LuGa₂AlO₆ (No. 8); MACE-MPA-0+D3(BJ) (machine-learned potential); formation energy -2.77 eV/atom
Co₂NiSi₆ (No. 164); PET-OMat-S (machine-learned potential); formation energy -0.44 eV/atom
KCo2Ga9 (P6/mmm); MACE-MPA-0 (machine-learned potential); formation energy -0.24 eV/atom
Pb₂LaPS₆ (No. 12); DFT-PBE; formation energy -0.58 eV/atom
Mg₄SnSiO₈ (No. 216); DFT (LDA) (remark: doubtful: it includes the strain energy of another functional's geometry); formation energy -2.80 eV/atom
LiScBiNbO₆ (No. 6); DFT-PBEsol; formation energy -2.50 eV/atom
tungsten silicide (No. 191); WC; formation energy 0.27 eV/atom; vs measured: WSi2 (C11 tetragonal, I4/mmm): formation enthalpy = -22 kcal/mol
CaPb₂TeO₆ (No. 225); DFT-PBE; formation energy -1.51 eV/atom